formula; system; method; remark; result
scandium–xenon neutral-atom pair in isolation; lowest electronic state found, relative to the separated-atom limit; scalar-relativistic LDA; not checked against measurements; "interatomic potential at 1.2 Å 87.59 eV; interatomic potential at 1.3 Å 61.53 eV; interatomic potential at 1.4 Å 43.61 eV; interatomic potential at 1.5 Å 30.53 eV; interatomic potential at 1.6 Å 21.36 eV; interatomic potential at 1.8 Å 10.37 eV"
neon–krypton neutral-atom pair in isolation; lowest electronic state found, relative to the separated-atom limit; scalar-relativistic ωB97M-V; the same calculation in r2SCAN missed its lab check on noble gases' repulsion below 80 eV; "interatomic potential at 1 Å 64.78 eV; interatomic potential at 1.1 Å 44.43 eV; interatomic potential at 1.2 Å 31.76 eV; interatomic potential at 1.3 Å 23.25 eV; interatomic potential at 1.4 Å 17.08 eV; interatomic potential at 1.5 Å 12.43 eV"
hydrogen–sulfur neutral-atom pair in isolation; lowest electronic state found, relative to the separated-atom limit; scalar-relativistic CCSD(T); not checked against measurements; "interatomic potential at 0.6 Å 33.50 eV; interatomic potential at 0.7 Å 17.47 eV; interatomic potential at 0.8 Å 7.976 eV; interatomic potential at 0.9 Å 2.400 eV; interatomic potential at 1 Å -0.801 eV; interatomic potential at 1.1 Å -2.550 eV"
hydrogen–scandium neutral-atom pair in isolation; lowest electronic state found, relative to the separated-atom limit; scalar-relativistic Hartree-Fock; not checked against measurements; "interatomic potential at 0.25 Å 364.6 eV; interatomic potential at 0.3 Å 254.1 eV; interatomic potential at 0.35 Å 180.7 eV; interatomic potential at 0.4 Å 130.4 eV; interatomic potential at 0.45 Å 95.38 eV; interatomic potential at 0.5 Å 70.79 eV"
nickel–strontium neutral-atom pair in isolation; lowest electronic state found, relative to the separated-atom limit; scalar-relativistic ωB97M-V; not checked against measurements; interatomic potential at 2 Å 0.216 eV
bromine–platinum neutral-atom pair in isolation; lowest electronic state found, relative to the separated-atom limit; scalar-relativistic LDA; "not checked against measurements; lacks spin-orbit coupling, which matters here"; "interatomic potential at 1.1 Å 132.6 eV; interatomic potential at 1.2 Å 81.22 eV; interatomic potential at 1.3 Å 49.24 eV; interatomic potential at 1.4 Å 29.01 eV; interatomic potential at 1.5 Å 16.10 eV; interatomic potential at 1.6 Å 7.852 eV"
vanadium–selenium neutral-atom pair in isolation; lowest electronic state found, relative to the separated-atom limit; scalar-relativistic LDA; not checked against measurements; interatomic potential at 2 Å -5.033 eV
technetium–iridium neutral-atom pair in isolation; lowest electronic state found, relative to the separated-atom limit; scalar-relativistic LDA; not checked against measurements; "interatomic potential at 0.8 Å 666.3 eV; interatomic potential at 0.9 Å 391.2 eV; interatomic potential at 1 Å 232.1 eV"
strontium–indium neutral-atom pair in isolation; lowest electronic state found, relative to the separated-atom limit; scalar-relativistic ωB97M-V; not checked against measurements; "interatomic potential at 1.3 Å 69.25 eV; interatomic potential at 1.4 Å 48.46 eV; interatomic potential at 1.5 Å 34.25 eV; interatomic potential at 1.6 Å 24.45 eV; interatomic potential at 1.8 Å 12.77 eV; interatomic potential at 2 Å 6.759 eV"
an isolated pair of neutral K and Ag atoms; lowest electronic state found, relative to the separate atoms; scalar-relativistic MP2; not checked against measurements; "interatomic potential at 0.7 Å 543.8 eV; interatomic potential at 0.8 Å 320.5 eV; interatomic potential at 0.9 Å 196.1 eV; interatomic potential at 1 Å 124.7 eV; interatomic potential at 1.1 Å 81.53 eV; interatomic potential at 1.2 Å 53.98 eV"
helium–cobalt neutral-atom pair in isolation; lowest electronic state found, relative to the separated-atom limit; scalar-relativistic PBE0; not checked against measurements; "interatomic potential at 0.05 Å 10722.3 eV; interatomic potential at 0.07 Å 6759.8 eV; interatomic potential at 0.1 Å 3984.6 eV; interatomic potential at 0.125 Å 2801.7 eV; interatomic potential at 0.15 Å 2067.3 eV; interatomic potential at 0.2 Å 1218.0 eV"
potassium–iodine neutral-atom pair in isolation; lowest electronic state found, relative to the separated-atom limit; scalar-relativistic LDA; not checked against measurements; "interatomic potential at 1.2 Å 86.79 eV; interatomic potential at 1.3 Å 59.75 eV; interatomic potential at 1.4 Å 41.30 eV; interatomic potential at 1.5 Å 29.00 eV; interatomic potential at 1.6 Å 20.42 eV; interatomic potential at 1.8 Å 9.336 eV"
beryllium–argon neutral-atom pair in isolation; lowest electronic state found, relative to the separated-atom limit; scalar-relativistic Hartree-Fock; not checked against measurements; interatomic potential at 3.5 Å 0.074 eV
an isolated pair of neutral Si and Pb atoms; lowest electronic state found, relative to the separate atoms; scalar-relativistic ωB97M-V; not checked against measurements; "interatomic potential at 0.25 Å 10676.9 eV; interatomic potential at 0.3 Å 6863.6 eV; interatomic potential at 0.35 Å 4640.8 eV; interatomic potential at 0.4 Å 3245.0 eV; interatomic potential at 0.45 Å 2317.3 eV; interatomic potential at 0.5 Å 1688.8 eV"
indium–thallium neutral-atom pair in isolation; lowest electronic state found, relative to the separated-atom limit; scalar-relativistic LDA; "not checked against measurements; lacks spin-orbit coupling, which matters here"; "interatomic potential at 1.2 Å 141.3 eV; interatomic potential at 1.3 Å 91.39 eV; interatomic potential at 1.4 Å 58.83 eV; interatomic potential at 1.5 Å 37.80 eV; interatomic potential at 1.6 Å 24.13 eV; interatomic potential at 1.8 Å 9.278 eV"
nickel–selenium neutral-atom pair in isolation; lowest electronic state found, relative to the separated-atom limit; scalar-relativistic Hartree-Fock; not checked against measurements; interatomic potential at 2 Å 0.301 eV
isolated Cd⁰–Cd⁰ atom pair; lowest electronic state found, relative to the separated-atom limit; scalar-relativistic LDA; not checked against measurements; "interatomic potential at 0.35 Å 8819.5 eV; interatomic potential at 0.4 Å 6080.3 eV; interatomic potential at 0.45 Å 4391.2 eV; interatomic potential at 0.5 Å 3271.1 eV; interatomic potential at 0.6 Å 1863.2 eV; interatomic potential at 0.7 Å 1066.0 eV"
cesium–lutetium neutral-atom pair in isolation; lowest electronic state found, relative to the separated-atom limit; scalar-relativistic PBE0; not checked against measurements; "interatomic potential at 1.5 Å 45.67 eV; interatomic potential at 1.6 Å 32.45 eV; interatomic potential at 1.8 Å 16.62 eV; interatomic potential at 2 Å 8.486 eV; interatomic potential at 2.2 Å 4.312 eV; interatomic potential at 2.4 Å 2.126 eV"
an isolated pair of neutral Ba and Os atoms; lowest electronic state found, relative to the separate atoms; scalar-relativistic PBE0; not checked against measurements; "interatomic potential at 0.9 Å 519.7 eV; interatomic potential at 1 Å 324.9 eV; interatomic potential at 1.1 Å 203.2 eV"
zirconium–thallium neutral-atom pair in isolation; lowest electronic state found, relative to the separated-atom limit; scalar-relativistic PBE0; not checked against measurements; "interatomic potential at 0.35 Å 10875.5 eV; interatomic potential at 0.4 Å 7491.5 eV; interatomic potential at 0.45 Å 5241.3 eV; interatomic potential at 0.5 Å 3740.9 eV; interatomic potential at 0.6 Å 2053.6 eV; interatomic potential at 0.7 Å 1204.9 eV"
oxygen–thallium neutral-atom pair in isolation; lowest electronic state found, relative to the separated-atom limit; scalar-relativistic MP2; not checked against measurements; "interatomic potential at 0.2 Å 10151.7 eV; interatomic potential at 0.25 Å 6310.4 eV; interatomic potential at 0.3 Å 4080.2 eV; interatomic potential at 0.35 Å 2746.4 eV; interatomic potential at 0.4 Å 1923.2 eV; interatomic potential at 0.45 Å 1386.0 eV"
neon–tungsten neutral-atom pair in isolation; lowest electronic state found, relative to the separated-atom limit; scalar-relativistic MP2; "not checked against measurements; lacks spin-orbit coupling, which matters here"; "interatomic potential at 1.4 Å 13.74 eV; interatomic potential at 1.5 Å 8.774 eV; interatomic potential at 1.6 Å 5.708 eV; interatomic potential at 1.8 Å 2.748 eV; interatomic potential at 2 Å 1.651 eV; interatomic potential at 2.2 Å 0.876 eV"
chromium–selenium neutral-atom pair in isolation; lowest electronic state found, relative to the separated-atom limit; scalar-relativistic PBE0; not checked against measurements; interatomic potential at 2 Å -2.106 eV
fluorine–cesium neutral-atom pair in isolation; lowest electronic state found, relative to the separated-atom limit; scalar-relativistic Hartree-Fock; not checked against measurements; "interatomic potential at 0.2 Å 8876.0 eV; interatomic potential at 0.25 Å 5470.0 eV; interatomic potential at 0.3 Å 3625.5 eV; interatomic potential at 0.35 Å 2533.3 eV; interatomic potential at 0.4 Å 1809.8 eV; interatomic potential at 0.45 Å 1310.3 eV"
an isolated pair of neutral He and Na atoms; lowest electronic state found, relative to the separate atoms; scalar-relativistic CCSD(T); not checked against measurements; "interatomic potential at 0.05 Å 4641.2 eV; interatomic potential at 0.07 Å 2992.0 eV; interatomic potential at 0.1 Å 1815.1 eV; interatomic potential at 0.125 Å 1291.4 eV; interatomic potential at 0.15 Å 956.1 eV; interatomic potential at 0.2 Å 565.5 eV"
oxygen–palladium neutral-atom pair in isolation; lowest electronic state found, relative to the separated-atom limit; scalar-relativistic ωB97M-V; not checked against measurements; "interatomic potential at 0.2 Å 6997.8 eV; interatomic potential at 0.25 Å 4350.4 eV; interatomic potential at 0.3 Å 2833.5 eV; interatomic potential at 0.35 Å 1932.8 eV; interatomic potential at 0.4 Å 1374.1 eV; interatomic potential at 0.45 Å 1005.5 eV"
sulfur–strontium neutral-atom pair in isolation; lowest electronic state found, relative to the separated-atom limit; scalar-relativistic r2SCAN; not checked against measurements; "interatomic potential at 1.1 Å 80.81 eV; interatomic potential at 1.2 Å 53.22 eV; interatomic potential at 1.3 Å 35.33 eV; interatomic potential at 1.4 Å 23.57 eV; interatomic potential at 1.5 Å 15.41 eV; interatomic potential at 1.6 Å 9.754 eV"
an isolated pair of neutral Zn and Ir atoms; lowest electronic state found, relative to the separate atoms; scalar-relativistic MP2; "not checked against measurements; lacks spin-orbit coupling, which matters here; less sure, as one determinant describes the pair poorly"; "interatomic potential at 1.3 Å 41.84 eV; interatomic potential at 1.6 Å 9.513 eV; interatomic potential at 1.8 Å 2.366 eV"
hafnium–rhenium neutral-atom pair in isolation; lowest electronic state found, relative to the separated-atom limit; scalar-relativistic r2SCAN; "not checked against measurements; lacks spin-orbit coupling, which matters here"; "interatomic potential at 1.1 Å 153.5 eV; interatomic potential at 1.2 Å 91.02 eV; interatomic potential at 1.3 Å 53.07 eV; interatomic potential at 1.4 Å 29.82 eV; interatomic potential at 1.5 Å 15.69 eV; interatomic potential at 1.6 Å 7.296 eV"
helium–tungsten neutral-atom pair in isolation; lowest electronic state found, relative to the separated-atom limit; scalar-relativistic r2SCAN; "not checked against measurements; lacks spin-orbit coupling, which matters here"; "interatomic potential at 2 Å 0.588 eV; interatomic potential at 2.2 Å 0.355 eV; interatomic potential at 2.4 Å 0.218 eV; interatomic potential at 2.6 Å 0.132 eV; interatomic potential at 2.8 Å 0.079 eV; interatomic potential at 3 Å 0.045 eV"
sulfur–iodine neutral-atom pair in isolation; lowest electronic state found, relative to the separated-atom limit; scalar-relativistic PBE0; not checked against measurements; "interatomic potential at 1.2 Å 71.04 eV; interatomic potential at 1.3 Å 47.09 eV; interatomic potential at 1.4 Å 30.24 eV; interatomic potential at 1.5 Å 18.61 eV; interatomic potential at 1.6 Å 10.75 eV; interatomic potential at 1.8 Å 2.115 eV"
rubidium–mercury neutral-atom pair in isolation; lowest electronic state found, relative to the separated-atom limit; scalar-relativistic Hartree-Fock; not checked against measurements; "interatomic potential at 0.35 Å 10088.1 eV; interatomic potential at 0.4 Å 6967.4 eV; interatomic potential at 0.45 Å 4906.5 eV; interatomic potential at 0.5 Å 3488.4 eV; interatomic potential at 0.6 Å 1886.5 eV; interatomic potential at 0.7 Å 1106.5 eV"